Simulation summary

the C2/m CuAl(010) / 4 atomic planes of hcp Ru(0001) / C2/m CuAl(010) junction (listed from the bottom up, matched at 1:11:1 surface cells, strained by up to 3.5%, each crystal's close-packed rows turned from the last one's by 5° then 5°) was studied in r²SCAN (remark: an idealized interface), where its net Bader charge per area of the lower CuAl equals 8.4 e/nm², its net Bader charge per area of the Ru equals -16.9 e/nm² and its net Bader charge per area of the upper CuAl equals 8.5 e/nm².